DFT results

formula	symmetry	system	theory	remark	phonon frequency at 50% thermal conductivity accumulation [THz]	cutoff phonon mean free path for 50% accumulation of κ_lat [nm]
3C-SiC	F-43m	interstitial P, charge +5, no free-carrier scattering, 1e20 defects/cm³, 300 K, relaxation-time approximation	r2SCAN + T-matrix and Boltzmann transport	this method missed its lab check on dopants that give free carriers; the defect's scattering is probably a little low; may not be converged in the phonon mesh	2.8	1200